Computed values

GeS, sheet, +1.2% uniaxial strain in its plane, at right angles to a shortest lattice vector
functional: LDA
strain-induced change in total energy: 0.157 meV/atom
2D uniaxial stress σ (positive in tension): 0.108 N/m

InAlSb₂ (space group P4̄m2), ε = +1% along [100], all other strain components zero
functional: PBE
strain-induced change in total energy: 0.556 meV/atom
uniaxial normal stress (compression negative): 0.786 GPa

GeSi₂ (space group P3̄m1), ε_biax = +1% in the (0001) plane
functional: SevenNet-0 (machine-learned potential)
strain-induced change in total energy: 1.928 meV/atom
average of the two in-plane principal stresses (tension taken as positive): 1.424 GPa

WMoO₆ (space group P4mm), ε_biax = +2% in the (001) plane
functional: PET-OMAD-S (machine-learned potential)
strain-induced change in total energy: 14.00 meV/atom
average of the two in-plane principal stresses (tension taken as positive): 8.061 GPa

InAlN₂ (space group P3m1), ε_biax = -0.75% in the (0001) plane
functional: SevenNet-0 (machine-learned potential)
strain-induced change in total energy: 1.549 meV/atom
average of the two in-plane principal stresses (tension taken as positive): -2.519 GPa

Si₃CO₈ (space group C2), ε_biax = +1.5% in the (001) plane
functional: MACE-MPA-0 (machine-learned potential)
strain-induced change in total energy: 1.755 meV/atom
average of the two in-plane principal stresses (tension taken as positive): 1.489 GPa

FePt₂Ni (space group P4/mmm), ε = +2.4% along [001], all other strain components zero
functional: MACE-MPA-0 (machine-learned potential)
strain-induced change in total energy: 6.395 meV/atom
uniaxial normal stress (compression negative): 6.293 GPa

BaTiO₃ (space group Amm2), ε_biax = -1.2% in the (001) plane
functional: PBE
strain-induced change in total energy: 4.117 meV/atom
average of the two in-plane principal stresses (tension taken as positive): -3.872 GPa

AgY₂Ge₂ (space group P4/mbm), ε_biax = -1% in the (100) plane
functional: PBE
strain-induced change in total energy: 2.143 meV/atom
average of the two in-plane principal stresses (tension taken as positive): -1.432 GPa

Mg₃P₂ (space group P3̄m1), ε_biax = +0.5% in the (0001) plane
functional: PET-OMat-S (machine-learned potential)
strain-induced change in total energy: 0.441 meV/atom
average of the two in-plane principal stresses (tension taken as positive): 0.715 GPa

InGa₃Se₃S (space group P3m1), +1.6% biaxial strain in (0001), no Poisson relaxation
functional: PBE+D3(BJ)
strain-induced change in total energy: 3.750 meV/atom
average of the two in-plane principal stresses (tension taken as positive): 1.676 GPa

Ni, uniaxial strain ∥ [110]: -2.25%
functional: EAM (force field)
strain-induced change in total energy: 4.230 meV/atom
uniaxial normal stress (compression negative): -5.829 GPa

Mg4Se3S (space group Pm-3m), +3.6% shear strain between [001] and [110]
functional: PBEsol
strain-induced change in total energy: 3.538 meV/atom
shear stress τ: 1.570 GPa

GeSiO₄ (space group Cmmm), +3% shear deformation between [001] and [010]
functional: rigid-ion Morse (force field)
strain-induced change in total energy: 2.232 meV/atom
shear stress τ: 2.728 GPa

BaSrTi₂O₆ (space group Pm), uniaxial strain ∥ [100]: -1.5%
functional: PET-OMAD-S (machine-learned potential)
strain-induced change in total energy: 0.782 meV/atom
uniaxial normal stress (compression negative): -1.576 GPa

Ge₂Si₃O₁₀ (space group C2), ε_biax = +1% in the (001) plane
functional: rigid-ion Morse (force field)
strain-induced change in total energy: 2.141 meV/atom
average of the two in-plane principal stresses (tension taken as positive): 1.427 GPa

InGa₂P₃ (space group P3m1), -3.6% biaxial strain in (112̄0), no Poisson relaxation
functional: PBE
strain-induced change in total energy: 34.27 meV/atom
average of the two in-plane principal stresses (tension taken as positive): -7.244 GPa

Ga₄AlPAs₄ (space group R3m), ε_biax = +1% in the (0001) plane
functional: GFN1-xTB (tight binding)
strain-induced change in total energy: 1.752 meV/atom
average of the two in-plane principal stresses (tension taken as positive): 1.205 GPa

Sn₂GeSe₆ (space group C2/m), ε_biax = -2.4% in the (001) plane
functional: CHGNet 0.3.0+D3(BJ) (machine-learned potential)
strain-induced change in total energy: 2.783 meV/atom
average of the two in-plane principal stresses (tension taken as positive): -0.659 GPa

Mg₇Ti (space group P6̄m2), +1.5% biaxial strain in (0001), no Poisson relaxation
functional: EAM (force field)
strain-induced change in total energy: 3.252 meV/atom
average of the two in-plane principal stresses (tension taken as positive): 1.522 GPa

WMoS4, sheet, -1.5% uniaxial strain along a shortest lattice vector
functional: GFN1-xTB (tight binding)
strain-induced change in total energy: 2.128 meV/atom
2D uniaxial stress σ (positive in tension): -1.544 N/m

KCoNiIn9 (space group P-6m2), +2.4% biaxial strain in the (10-10) plane, other dimensions held
functional: PBEsol
strain-induced change in total energy: 8.600 meV/atom
average of the two in-plane principal stresses (tension taken as positive): 2.614 GPa

CaCu₂O₂ (space group I4₁/amd), uniaxial strain ∥ [110]: +0.8%
functional: MACE-MPA-0 (machine-learned potential)
strain-induced change in total energy: 0.161 meV/atom
uniaxial normal stress (compression negative): 0.474 GPa

KSrCO₃F (space group P6̄m2), ε_biax = +1% in the (0001) plane
functional: PET-OMat-S+D3(BJ) (machine-learned potential)
strain-induced change in total energy: 1.205 meV/atom
average of the two in-plane principal stresses (tension taken as positive): 1.151 GPa